With HSE06, we obtain for the (11-20) surface plane of rhombohedral Ca1 Sb2 Ti1 in R3m, rhombohedral (film thickness 6.0 Å) a theoretical lowest direct band-gap energy E_dir of 0.791 eV.
Calculations on the (10-10) surface plane of trigonal P1 Se2 Y3 in P-3m1, trigonal (film thickness 13.8 Å) with r2SCAN+D3(BJ) yield a specific surface energy of 1.41 J m⁻².
Calculations on the (110) surface plane of tetragonal Ga4 Rh5 Ta1 in P4/mmm, tetragonal (film thickness 4.1 Å) with r2SCAN yield a nearest-neighbor distance averaged over all atoms of 2.592 Å, a geometric slab thickness excluding atomic radii of 2.325 Å and a minimum distance between any two atoms of 2.581 Å.
With PBEsol, we obtain for a neutral Ag interstitial in Ag3GaBi3S8 in R-3m (30-atom cell, from the pure elements) a formation energy of -0.19 eV.